Calculated properties

| compound | space group | system | experiment | functional | remark | result |
|---|---|---|---|---|---|---|
| BaAl$_4$(100) surface | I4/mmm, no. 139 | 6.8 Å thick film | - | DFT (r2SCAN) | - | work function φ 3.65 eV |
| Al$_2$PAs(100) surface | Pmn2$_1$, no. 31 | 5.9 Å thick film | - | MACE-MPA-0 (machine-learned potential) | - | E$_{surf}$ 0.73 J/m2 |
| InAl2GaO6 | R3 | - | - | PBE+D3(BJ) | doubtful | directionally averaged hole effective mass (harmonic mean) 1.705 mₑ |
| InGa$_3$Se$_4$ | P3m1, no. 156 | substitutional silicon on the indium site ($\mathrm{Si_{In}}$), 1/4 substitution | - | r2SCAN+D3(BJ) | doubtful | substitutional energy 1.76 eV |
| AuSb$_2$(001) surface | Pa-3, no. 205 | 6.7 Å thick film | - | MACE-MPA-0 (machine-learned potential) | - | E$_{surf}$ 0.36 J/m2 |
| AuAlSe$_2$ | Pmn2$_1$, no. 31 | 2D form, 1L | - | SevenNet-0+D3(BJ) (machine-learned potential) | - | formation enthalpy -0.35 eV per atom |
| CsVBr$_3$ | P6$_3$/mmc, no. 194 | neutral cesium-site vacancy ($\mathrm{v_{Cs}}$), 30-site supercell | - | DFT-PBE | not the ground state | computed largest gap near E$_F$ 0.620 eV; computed HOMO-LUMO energy gap ΔE$_{HL}$ 0.000 eV |
| HfZrAs$_4$ | Pmn2$_1$, no. 31 | - | - | RPBE | - | density of states N(E) averaged over approximately E$_F$ ± 0.4 eV 0.162 states/eV per atom |
| D019 Ti3In | P63/mmc | - | - | DFT-PBEsol | doubtful | density of states N(E) averaged over approximately E$_F$ ± 0.2 eV 0.851 states/eV per atom |
| β-MoSi$_2$(0001) surface | - | 11.0 Å thick film | MoSi2 (I4/mmm): work function = 4.73 eV | revPBE | - | work function φ 4.07 eV |
| Ba4Ta2O9 | P63/m | Mo substituting for Ta, 1 in 4 | - | DFT-PBEsol | - | substitutional energy 3.73 eV |
| IrCuAl$_2$ | Cmme, no. 67 | substitutional indium on the aluminum site ($\mathrm{In_{Al}}$) (12-fold site), +1.2% biaxial strain in the (010) plane (indexed on the ordered cell), 1 in 16 | - | DFT-PBE | - | density of states N(E) averaged over approximately E$_F$ ± 0.4 eV 0.089 states/eV per atom |